Ru₄Si₁₄Y₅ (P2₁/c) | r²SCAN | average Bader charge of Y: 1.71 e | average Bader charge of Ru: -1.20 e | average Bader charge of Si: -0.27 e
NbSnTiZn (Pmmm) | r²SCAN | average Bader charge of Ti: 1.06 e | average Bader charge of Nb: 0.27 e | average Bader charge of Zn: -0.50 e | average Bader charge of Sn: -0.82 e
Ga₇La₃Ni₄ (C2/m) | r²SCAN | average Bader charge of La: 1.41 e | average Bader charge of Ni: -0.67 e | average Bader charge of Ga: -0.22 e
BaF₄ (R-3m) | r²SCAN | average Bader charge of Ba: 1.77 e | average Bader charge of F: -0.44 e